Computed values

At the HSE06 level, Fe incorporated on the Mg sublattice in magnesium aluminate spinel shows a distance from the Fe atom to its nearest neighbour, O (charge +1) of 1.88 Å, a displacement of the Fe atom from the lattice site (charge +1) of 0.00 Å, a distance from the Fe atom to its nearest neighbour, O (charge 0) of 1.97 Å, a displacement of the Fe atom from the lattice site (charge 0) of 0.00 Å, a distance from the Fe atom to its nearest neighbour, O (charge -1) of 2.03 Å and a displacement of the Fe atom from the lattice site (charge -1) of 0.00 Å.
According to HSE06, Fe on Zn's site in ZnInGaO4 (R3m) (remark: this charge state isn't settled) has a distance from the Fe atom to its nearest neighbour, O (charge +1) of 1.91 Å, a displacement of the Fe atom from the lattice site (charge +1) of 0.05 Å, a distance from the Fe atom to its nearest neighbour, O (charge 0) of 2.00 Å and a displacement of the Fe atom from the lattice site (charge 0) of 0.11 Å.